First-principles data

CoNb3S6 (P6322), +3% biaxial strain in the (0001) plane, other dimensions held; GFN1-xTB (tight binding); average DOS within approximately ±0.4 eV of the Fermi level: 0.921 states/eV per atom; energy difference ΔE with respect to the unstrained lattice: 13.56 meV per atom; ⟨σ_∥⟩ (tension positive): 4.196 GPa
Mo3VTe2S6 (Pm), +1.6% uniaxial deformation along [100]; r²SCAN+D3(BJ); average DOS within approximately ±0.4 eV of the Fermi level: 0.352 states/eV per atom; energy difference ΔE with respect to the unstrained lattice: 2.542 meV per atom; uniaxial stress (tension positive): 2.570 GPa
MoWNb2Se8 (Pmm2); DFT-PBEsol (remark: doubtful); average DOS within approximately ±0.4 eV of the Fermi level: 0.484 states/eV per atom
W3VS7Se (P3m1), +1.2% biaxial strain in the (0001) plane; DFT (LDA); average DOS within approximately ±0.4 eV of the Fermi level: 0.201 states/eV per atom; DOS spin polarization near E_F: -12.52 %; max. atomic spin moment m_s: 0.478 μB